DFT results

an extra Cl atom in amorphous Ta4N5, mean over cells, without zero-point energy by DFT (r2SCAN) (remark: not checked against measurements; an unconverged hop may be higher; leaves out a cell with no converged saddle; for H in metallic glasses such barriers are mostly above the measured ones; a learned potential made the glass) => activation energy of permeation (per atom, from Cl2 gas) 2.94 eV
single O atom inserted into amorphous Ta50N32O18, not ZPE-corrected, mean across cells by DFT (r2SCAN) (remark: not checked against measurements; the chain of hops may not join up in DFT; exchange with the host's own atoms wasn't searched, and may be easier; for H in metallic glasses such barriers are mostly above the measured ones; a learned potential made the glass) => activation energy of permeation (per atom, from triplet O2 gas) -1.86 eV, activation energy of diffusion 2.43 eV
an extra Cl atom in amorphous Ta2N, in one cell, at the highest saddle of the easiest endless path, with nearby atoms Ta 2.34, Ta 2.38, Ta 2.46, Ta 2.48, Ta 2.57, N 2.68, Ta 2.77, Ta 2.89 Å away, without zero-point energy by DFT (r2SCAN) (remark: not checked against measurements; for H in metallic glasses such barriers are mostly above the measured ones; a learned potential made the glass) => activation energy of permeation (per atom, from Cl2 gas) 3.09 eV
an extra F atom in amorphous WSi2, mean over cells, without zero-point energy by PBEsol on rescaled r²SCAN geometries (remark: not checked against measurements; a cell of the glass isn't fully settled; an unconverged hop may be higher; for H in metallic glasses such barriers are mostly above the measured ones; a learned potential made the glass) => activation energy of permeation (per atom, from F2 gas) -0.19 eV